Computed values

gas-phase dissociation HiPr-fmd → CH3CHNCHNHCH(CH3)2 + CH3, parent molecule: N,N'-diisopropylformamidine
functional: PBE0-D3(BJ)//ωB97X-D3(BJ)
remark: not checked against measurements
bond dissociation energy at 0 K: 3.08 eV

polar orthorhombic (Pca21) Hf0.5Zr0.5O2 with N on 1.56% of the anion sites and F on 1.56% of the anion sites, σ = 0, single SQS configuration, Hf16Zr16O62NF
functional: r2SCAN+rVV10
density: 8.253 g/cm³
effective polar phonon frequency: 311 cm-1

amorphous In-Ga oxide (In:Ga = 1:1), In atom (neighbours O at 2.10, 2.21, 2.22 and 2.28 Å; H at 1.77 Å; nearest metal Ga at 3.29 Å; 1.77 Å from the defect) at interstitial H (charge -1; as H on metal; nearest metals In at 1.8 Å, Ga at 2.7 Å, In at 2.8 Å, Ga at 2.9 Å and Ga at 3.1 Å)
functional: r2SCAN ΔSCF
remark: not checked against measurements; a learned potential made the glass; usually not the lowest form at this charge; without the cell's charged background, about 0.2 eV higher per unit of positive charge
core-level In 3d binding-energy shift (relative to its element's mean in the defect-free film): -0.29 eV

Si3H8 adsorbed on Si-terminated TiSi(210) (axes b < c < a)
functional: optB88-vdW//rev-vdW-DF2
remark: the same calculation in rev-vdW-DF2 missed its lab check; an adsorbate has partly split
adsorption energy (negative if bound): -2.22 eV
formation energy (against SiH4(g) and H2(g)): -2.03 eV